We ran r2SCAN on HSE06 geometries on a Se-for-As substitution adjacent to the H interstitial in cubic gallium monoarsenide (charge +1, spin 1/2, about C3v symmetry, nucleus: As with 4 Ga at 2.44 to 2.45 Å, 8.56 Å from the atom with the most spin, mean of 3 alike) (remark: this charge is never the stable one; the isotropic part lacks core polarization; in a test radical the isotropic part was over 25% off the all-electron value) and found that its ⁷⁵As isotropic hfcc is 22.7 MHz and its ⁷⁵As dipolar hyperfine coupling A_dip (A∥ = A_iso + 2A_dip) is 4.51 MHz.